Computed values

MACE-MPA-0 (machine-learned potential) gives GeS₂ [#122] ((110) plane strained biaxially by +2.4%) an energy relative to the unstrained cell of 3.711 meV/atom and a mean in-plane stress, positive in tension of 0.985 GPa.
sX-LDA gives PbSnSe2 [P4/mmm] (-0.8% biaxial strain in the (001) plane) an energy relative to the unstrained cell of 1.846 meV/atom and a mean in-plane stress, positive in tension of -1.291 GPa.
PET-OMat-S (machine-learned potential) predicts that β-Si₃N₄ ([0001] axis strained uniaxially by -1%) has an energy relative to the unstrained cell of 1.572 meV/atom and a uniaxial stress, positive in tension of -4.798 GPa.
LDA gives SnBi₄S₇ [#164] ([112̄0] axis strained uniaxially by +2.4%) an energy relative to the unstrained cell of 3.241 meV/atom and a uniaxial stress, positive in tension of 1.788 GPa.
PBEsol predicts that CaO₂ [#15] (uniaxially strained by +3% along [010], zero transverse strain) has an energy relative to the unstrained cell of 5.517 meV/atom and a uniaxial stress, positive in tension of 4.764 GPa.
rVV10 predicts that montroydite (HgO) [#62] (+1.12% shear, axes [100] and [001]) has an energy relative to the unstrained cell of 0.056 meV/atom and a shear stress of 0.093 GPa.
r2SCAN gives hexagonal LiO [#194] ([112̄0] axis strained uniaxially by -1%) an energy relative to the unstrained cell of 0.514 meV/atom and a uniaxial stress, positive in tension of -1.584 GPa.
PET-MAD-S 1.6 (machine-learned potential) gives NbTi₅C₆ [#164] ([0001] axis strained uniaxially by -1.5%) an energy relative to the unstrained cell of 2.993 meV/atom and a uniaxial stress, positive in tension of -6.003 GPa.
r2SCAN+D4 predicts that KCuCl2 [I-42d] (-0.75% biaxial strain in the (001) plane) has an energy relative to the unstrained cell of 0.508 meV/atom and a mean in-plane stress, positive in tension of -0.463 GPa.
r2SCAN predicts that AlB₂P₃ [#156] ([0001] axis strained uniaxially by +1.5%) has an energy relative to the unstrained cell of 3.088 meV/atom and a uniaxial stress, positive in tension of 4.667 GPa.
PET-OMat-S (machine-learned potential) gives ZrIrZnIn [#216] ([110] axis strained uniaxially by +2%) an energy relative to the unstrained cell of 1.082 meV/atom and a uniaxial stress, positive in tension of 1.124 GPa.
PET-OMat-S (machine-learned potential) gives ordered Hf₀.₂₅Zr₀.₅Ti₀.₂₅O₂ [#111] (ε_biax = +1% in the (100) plane, all other strains zero) an energy relative to the unstrained cell of 3.369 meV/atom and a mean in-plane stress, positive in tension of 4.761 GPa.
PBEsol predicts that SrTiO₃ [#148] ((101̄0) plane strained biaxially by +3%) has an energy relative to the unstrained cell of 14.23 meV/atom and a mean in-plane stress, positive in tension of 5.672 GPa.
rev-vdW-DF2 gives 2H-WS2 [P63/mmc] (+0.75% biaxial strain in the (0001) plane) an energy relative to the unstrained cell of 1.559 meV/atom and a mean in-plane stress, positive in tension of 2.132 GPa.
PET-MAD-S 1.6 (machine-learned potential) predicts that Ca2SSe [R-3m] (+0.75% uniaxial strain along [0001]) has an energy relative to the unstrained cell of 0.329 meV/atom and a uniaxial stress, positive in tension of 0.580 GPa.
PET-OMat-S (machine-learned potential) predicts that half-Heusler ScAuSn (uniaxially strained by -3% along [001], zero transverse strain) has an energy relative to the unstrained cell of 8.546 meV/atom and a uniaxial stress, positive in tension of -4.128 GPa.